Simulation summary

r2SCAN gives C$_2$O$_6$SrZn in R-3 (+0.75% equibiaxial strain in (10-10)) a ΔE vs. the undeformed cell of 0.510 meV/atom and a ⟨σ$_∥$⟩ (tension positive) of 0.939 GPa.
PBEsol predicts that Cs4RbCuO2Te in P4/mmm (+1.12% shear strain between [110] and [001]) has a ΔE vs. the undeformed cell of 0.068 meV/atom and a shear stress τ of 0.055 GPa.
r2SCAN gives rhombohedral BaO$_3$Ti (-0.8% axial strain in the [1-100] direction) a ΔE vs. the undeformed cell of 0.525 meV/atom and an axial stress under uniaxial loading (tensile positive) of -1.347 GPa.
PBEsol gives chalcopyrite GeMgP$_2$ (+2.4% axial strain in the [001] direction) a ΔE vs. the undeformed cell of 1.506 meV/atom and an axial stress under uniaxial loading (tensile positive) of 0.956 GPa.
r2SCAN predicts that Cs₂AgAs in Cmcm (biaxially strained by +1.5% in the (001) plane) has a ΔE vs. the undeformed cell of 1.608 meV/atom and a ⟨σ$_∥$⟩ (tension positive) of 0.452 GPa.
PBEsol predicts that Se$_4$Si$_3$ in Pbam (-1.6% axial strain in the [010] direction) (remark: doubtful) has a ΔE vs. the undeformed cell of 1.935 meV/atom.
PBEsol predicts that Mg3V2O8 in Cmce (+3.6% uniaxial strain along [001], other dimensions held) has a ΔE vs. the undeformed cell of 8.213 meV/atom and an axial stress under uniaxial loading (tensile positive) of 6.353 GPa.
LDA predicts that Ge$_2$Si$_5$Sn in Pmm2 (-2.4% equibiaxial strain in (100)) has a ΔE vs. the undeformed cell of 13.46 meV/atom and a ⟨σ$_∥$⟩ (tension positive) of -4.037 GPa.
GFN1-xTB (tight binding) gives MoS$_2$Se$_6$W$_3$ in P3m1 (+0.75% equibiaxial strain in (0001)) (remark: doubtful: it relaxed to a cell whose proportions differ from the given one's by over 8%) a ΔE vs. the undeformed cell of 1.271 meV/atom and a ⟨σ$_∥$⟩ (tension positive) of 1.443 GPa.
PET-OMAD-S+D3(BJ) (machine-learned potential) predicts that As$_4$OS$_3$ in P1 (biaxially strained by +3% in the (001) plane, cell otherwise fixed) has a ΔE vs. the undeformed cell of 10.65 meV/atom and a ⟨σ$_∥$⟩ (tension positive) of 2.744 GPa.
vdW-DF-cx gives AlNbO4 in Pnc2 (+2.4% uniaxial strain along [100]) a ΔE vs. the undeformed cell of 5.305 meV/atom and an axial stress under uniaxial loading (tensile positive) of 7.276 GPa.
rVV10 gives GeInSbTe$_4$ in R3m (+2% equibiaxial strain in (0001)) a ΔE vs. the undeformed cell of 4.932 meV/atom and a ⟨σ$_∥$⟩ (tension positive) of 1.210 GPa.
LDA predicts that Br$_2$CY$_2$ in R-3m (applied [11-20]–[0001] shear of +3.6%) has a ΔE vs. the undeformed cell of 0.990 meV/atom and a shear stress τ of 0.389 GPa.
PBEsol predicts that B$_2$GeMgN$_4$ in I-42m (+2.4% axial strain in the [100] direction) has a ΔE vs. the undeformed cell of 3.720 meV/atom and an axial stress under uniaxial loading (tensile positive) of 6.016 GPa.
LDA predicts that BeZnTe2 in R3m (+4.5% biaxial strain in the (0001) plane) has a ΔE vs. the undeformed cell of 35.04 meV/atom and a ⟨σ$_∥$⟩ (tension positive) of 4.851 GPa.
r2SCAN gives Sr2GeO4 in I4/mmm (+1% biaxial strain in the (001) plane) a ΔE vs. the undeformed cell of 1.683 meV/atom and a ⟨σ$_∥$⟩ (tension positive) of 2.291 GPa.
SevenNet-0 (machine-learned potential) predicts that F$_5$InSn in Immm (biaxially strained by +1.5% in the (001) plane, cell otherwise fixed) has a ΔE vs. the undeformed cell of 3.280 meV/atom and a ⟨σ$_∥$⟩ (tension positive) of 1.595 GPa.
r2SCAN gives Ag2ZnSiS4 in Pmn21 (+2% biaxial strain in the (001) plane) a ΔE vs. the undeformed cell of 5.558 meV/atom and a ⟨σ$_∥$⟩ (tension positive) of 2.107 GPa.
AM05 gives Cd$_4$MgTe$_5$ in I-4m2 (-3% equibiaxial strain in (001)) a ΔE vs. the undeformed cell of 8.163 meV/atom and a ⟨σ$_∥$⟩ (tension positive) of -1.270 GPa.
LDA gives Hf$_2$S in P6$_3$/mmc (+1.2% axial strain in the [11-20] direction) a ΔE vs. the undeformed cell of 1.050 meV/atom and an axial stress under uniaxial loading (tensile positive) of 1.850 GPa.
SevenNet-0 (machine-learned potential) gives AuCa$_4$Cu in I422 (+1% equibiaxial strain in (001)) a ΔE vs. the undeformed cell of 1.116 meV/atom and a ⟨σ$_∥$⟩ (tension positive) of 0.597 GPa.
MACE-MPA-0 (machine-learned potential) predicts that HIOSr in P6$_3$mc (biaxially strained by -3% in the (0001) plane, cell otherwise fixed) has a ΔE vs. the undeformed cell of 11.72 meV/atom and a ⟨σ$_∥$⟩ (tension positive) of -2.849 GPa.
r²SCAN+rVV10 predicts that Be2SnSiAs4 in I-4 (-0.8% biaxial strain in the (110) plane) has a ΔE vs. the undeformed cell of 1.452 meV/atom and a ⟨σ$_∥$⟩ (tension positive) of -1.440 GPa.
PBEsol predicts that half-Heusler IrSbTi (-2.4% axial strain in the [110] direction) has a ΔE vs. the undeformed cell of 6.323 meV/atom and an axial stress under uniaxial loading (tensile positive) of -4.234 GPa.